Simulation summary

pristine W(110) surface, reaction Ti(NMe2)3* → Ti(NMe2)2* + NMe2* (further dissociation; following Ti(NMe2)4 → Ti(NMe2)3* + NMe2*; the grafted Ti is bonded to four W of the surface), 1.13 nm² simulation cell by rev-vdW-DF2//r2SCAN+rVV10 (remark: not checked against measurements) → E_rxn -0.12 eV